First-principles data

* orthorhombic BiAuAg₄ (#51): r²SCAN ΔEf 0.06 eV atom⁻¹
* tetragonal AlLa₂SrO (#123): r2SCAN+rVV10 ΔEf -1.40 eV atom⁻¹